Calculations on gaseous CHF2I⁻ (doublet, in loosely held pieces, anion of: difluoroiodomethane) with ωB97X-D3(BJ) yield a C–H interatomic distance of 1.099 Å, a shortest d(C–F) of 1.340 Å and a C–I interatomic distance of 3.833 Å.
With ωB97X-D3(BJ), we obtain for the reactant complex of the gas-phase reaction Ru(C6H6)(chd) + Si(O)(OSiH3)3 → Ru(cyclo[CH2CHCHCHCHCH])(C6H6) + Si(OH)(OSiH3)3 (doublet; second reactant: a molecular model of a non-bridging oxygen, which is an Si-O radical; surface modeled: silica; chd: 1,3-cyclohexadiene) a distance between the C and H atoms whose bond is broken in the reaction of 1.10 Å, a Mayer bond order for the carbon–hydrogen bond that undergoes cleavage in the reaction of 0.94, an O–H distance (bond formed in the reaction) of 3.74 Å and a Mayer bond order (MBO) of the O–H bond created during the reaction of 0.00.